- non-crystalline SiO2 with 4.1 surface OH groups per square nanometer, Co(CO)3(NO) adsorbed, 1.45 nm² cell: transition-state theory on HSE06-D3(BJ)//r²SCAN+rVV10 (remark: not checked against measurements; its electronic state is in doubt; one patch of a glass that a learned potential made; the slab has a lower form) Arrhenius Ea for molecular desorption at 250 °C 0.65 eV, decadic logarithm of the molecular desorption rate constant in s⁻¹ at 150 °C 9.9, decadic logarithm of the molecular desorption rate constant in s⁻¹ at 250 °C 11.4, decadic logarithm of the molecular desorption rate constant in s⁻¹ at 350 °C 12.4, decadic logarithm of the molecular desorption rate constant in s⁻¹ at 450 °C 13.0
- bare W(110) surface, tetrakis(dimethylamido)hafnium adsorbed on a full inhibitor layer of (tert-butyl)(dimethylamino)dimethylsilane (bound by SiMe2(tBu)(NMe2) → SiC8H20N* + ½ H2; 2.0 per nm²), less one molecule per cell,, 1.48 nm² cell: transition-state theory on r²SCAN+rVV10 (remark: not checked against measurements; with estimated vibrations) Arrhenius Ea for molecular desorption at 250 °C 1.25 eV, log10(ν_des / s⁻¹) for desorption of the intact molecule at 250 °C 23.7, decadic logarithm of the molecular desorption rate constant in s⁻¹ at 150 °C 8.8, decadic logarithm of the molecular desorption rate constant in s⁻¹ at 250 °C 11.6
- pristine TiN(100), MoO2Cl2 adsorbed on a full inhibitor layer of butylamine (bound by BuNH2 → C4H10N* + ½ H2; 5.6 per nm²), less one molecule per cell,, 1.78 nm² cell: transition-state theory on rev-vdW-DF2//r²SCAN+rVV10 (remark: not checked against measurements; with estimated vibrations) Arrhenius Ea for molecular desorption at 400 °C 4.15 eV, decadic logarithm of the molecular desorption rate constant in s⁻¹ at 250 °C -20.9, decadic logarithm of the molecular desorption rate constant in s⁻¹ at 400 °C -12.0, decadic logarithm of the molecular desorption rate constant in s⁻¹ at 550 °C -6.3
- non-crystalline HfO2 with 6.7 surface OH groups per square nanometer, trimethylgallium adsorbed on a full inhibitor layer of (dimethylamino)trimethylsilane (bound by SiMe3(NMe2) + H* → SiC3H9* + C2H7N; 2.5 per nm²), less one molecule per cell,, 1.19 nm² cell: transition-state theory on ωB97M-V//r²SCAN+rVV10 (remark: not checked against measurements; one patch of a glass that a learned potential made; with estimated vibrations) Arrhenius Ea for molecular desorption at 250 °C 1.11 eV, decadic logarithm of the molecular desorption rate constant in s⁻¹ at 150 °C 6.4, decadic logarithm of the molecular desorption rate constant in s⁻¹ at 250 °C 8.9, decadic logarithm of the molecular desorption rate constant in s⁻¹ at 350 °C 10.6
- bare Mo(110) surface, dicarbonyl(cyclopentadienyl)cobalt adsorbed, 1.12 nm² cell: transition-state theory on rev-vdW-DF2//r²SCAN+rVV10 (remark: this method missed its lab check on desorption; a structure isn't fully relaxed; the adsorbed molecule has a nearly broken bond) Arrhenius Ea for molecular desorption at 250 °C 4.52 eV, decadic logarithm of the molecular desorption rate constant in s⁻¹ at 150 °C -33.9, decadic logarithm of the molecular desorption rate constant in s⁻¹ at 250 °C -23.6, decadic logarithm of the molecular desorption rate constant in s⁻¹ at 350 °C -16.6, decadic logarithm of the molecular desorption rate constant in s⁻¹ at 450 °C -11.6
- bare Pt(111), tetrakis(dimethylamido)hafnium adsorbed on a full inhibitor layer of butylphosphonic acid (bound by BuPO3H2 → PC4H10O3* + ½ H2; 4.8 per nm²), 1.67 nm² cell: transition-state theory on rev-vdW-DF2//r²SCAN+rVV10 (remark: not checked against measurements; with estimated vibrations) Arrhenius Ea for molecular desorption at 250 °C 1.04 eV, decadic logarithm of the molecular desorption rate constant in s⁻¹ at 150 °C 10.5, decadic logarithm of the molecular desorption rate constant in s⁻¹ at 250 °C 12.9
- bare Ru(0001) surface, bis(ethylcyclopentadienyl)ruthenium adsorbed on a full inhibitor layer of pinacolborane (bound by HBpin → BC6H12O2* + ½ H2; 2.5 per nm²), less one molecule per cell,, 1.57 nm² cell: transition-state theory on r²SCAN+rVV10 (remark: not checked against measurements; with estimated vibrations) Arrhenius Ea for molecular desorption at 250 °C 0.84 eV, log10(ν_des / s⁻¹) for desorption of the intact molecule at 250 °C 18.5, decadic logarithm of the molecular desorption rate constant in s⁻¹ at 150 °C 8.5, decadic logarithm of the molecular desorption rate constant in s⁻¹ at 250 °C 10.4, decadic logarithm of the molecular desorption rate constant in s⁻¹ at 350 °C 11.7
- amorphous Si3N4 film surface with NH2 and NH site densities of 4.3 and 4.3 nm⁻², respectively, bis(ethylcyclopentadienyl)ruthenium adsorbed on a full inhibitor layer of pinacolborane (bound by HBpin + H* → BC6H12O2* + H2; 1.7 per nm²), 1.16 nm² cell: transition-state theory on ωB97M-V//r²SCAN+rVV10 (remark: not checked against measurements; one patch of a glass that a learned potential made; the slab has a lower form; with estimated vibrations) Arrhenius Ea for molecular desorption at 250 °C 0.79 eV, decadic logarithm of the molecular desorption rate constant in s⁻¹ at 150 °C 8.8, decadic logarithm of the molecular desorption rate constant in s⁻¹ at 250 °C 10.7, decadic logarithm of the molecular desorption rate constant in s⁻¹ at 350 °C 11.9
- non-crystalline Al2O3 with 7.2 surface OH groups per square nanometer, MoO2Cl2 adsorbed on a full inhibitor layer of octylphosphonic acid (bound by OctPO3H2 → OctPO3H2*; 4.5 per nm²), less one molecule per cell,, 1.11 nm² cell: transition-state theory on optB88-vdW//r²SCAN+rVV10 (remark: not checked against measurements; one patch of a glass that a learned potential made; the reference layer relaxed to a lower form; the slab has a lower form; with estimated vibrations) Arrhenius Ea for molecular desorption at 400 °C 0.84 eV, decadic logarithm of the molecular desorption rate constant in s⁻¹ at 250 °C 9.2, decadic logarithm of the molecular desorption rate constant in s⁻¹ at 400 °C 11.0, decadic logarithm of the molecular desorption rate constant in s⁻¹ at 550 °C 12.2
- bare Cu(111) surface, bis(ethylcyclopentadienyl)ruthenium adsorbed on a full inhibitor layer of 1,2,4-triazole (bound by triazole → C2H2N3* + ½ H2; 5.4 per nm²), less one molecule per cell,, 1.48 nm² cell: transition-state theory on optB88-vdW//r²SCAN+rVV10 (remark: not checked against measurements; with estimated vibrations) Arrhenius Ea for molecular desorption at 250 °C 0.83 eV, decadic logarithm of the molecular desorption rate constant in s⁻¹ at 150 °C 8.3, decadic logarithm of the molecular desorption rate constant in s⁻¹ at 250 °C 10.2, decadic logarithm of the molecular desorption rate constant in s⁻¹ at 350 °C 11.5
- distorted cubic TaN(100), bare, MoO2Cl2 adsorbed on a full inhibitor layer of acetic acid (bound by AcOH → C2H3O2* + ½ H2; 5.2 per nm²), less one molecule per cell,, 1.54 nm² cell: transition-state theory on rev-vdW-DF2//r²SCAN+rVV10 (remark: not checked against measurements; its electronic state is in doubt; the ideal slab's distortion is peculiar to this cell; with estimated vibrations) Arrhenius Ea for molecular desorption at 400 °C 3.51 eV, decadic logarithm of the molecular desorption rate constant in s⁻¹ at 250 °C -14.1, decadic logarithm of the molecular desorption rate constant in s⁻¹ at 400 °C -6.5, decadic logarithm of the molecular desorption rate constant in s⁻¹ at 550 °C -1.7